scalar-relativistic LDA gives an isolated pair of neutral Lu and Re atoms (lowest electronic state found, relative to the separate atoms) (remark: not checked against measurements) an interaction energy at a separation of 0.4 Å of 10108.1 eV, an interaction energy at a separation of 0.45 Å of 7041.2 eV, an interaction energy at a separation of 0.5 Å of 4951.5 eV, an interaction energy at a separation of 0.6 Å of 2512.8 eV, an interaction energy at a separation of 0.7 Å of 1341.3 eV and an interaction energy at a separation of 0.8 Å of 751.4 eV.